In the lab, unstrained In2O3 (Ia-3) shows a band gap of 2.62 eV (single crystal, indirect forbidden transition, optical absorption). Calculations on In2O3 (Pbcn, No. 60) (under +3.6% shear between [001] and [010]) with TPSS yield a theoretical band gap of 1.0 eV.

With DFT-PBEsol, we obtain for Sn5NiU (P4/mmm, No. 123) a mean density of states in a window of roughly ±0.2 eV centred on E_F of 1.376 states/eV per atom, a DOS spin polarization near E_F of 54.34 % and a largest on-site spin moment of 2.035 Bohr magnetons.

With PET-OMat-S (machine-learned potential), we obtain for PbCd2SSe2 (Imm2) (remark: without LO-TO splitting) a highest optical phonon frequency at Γ of 225 cm^-1.

Calculations on Cu2Ni3Co3Nb4 (Pm, No. 6) with DFT-HSE06 (remark: doubtful: this method may have relaxed the cell to another structure than the given one) yield a mean density of states in a window of roughly ±0.4 eV centred on E_F of 0.785 states/eV per atom.

With PBEsol+U+SOC, we obtain for GdAlH6 (R-3m) a largest on-site spin moment of 6.820 Bohr magnetons and a largest orbital moment magnitude on any atom of 0.007 Bohr magnetons.

With r2SCAN+D3(BJ), we obtain for Ge2S3H2 (R-3, No. 148) (-1.5% (0001) biaxial strain) (remark: doubtful: two programs disagree under rev-vdW-DF2) a m_h* (harmonic average over directions) of 6.224 m_0.

With AM05, we obtain for Sn2YLaSb2O12 (P31m, No. 157) (+2.25% (0001) biaxial strain) a theoretical band gap of 1.7 eV.

With LDA+U, we obtain for MnC18N5H16O4 (P-1, No. 2) (remark: doubtful) a m_h* (harmonic average over directions) of 2.073 m_0.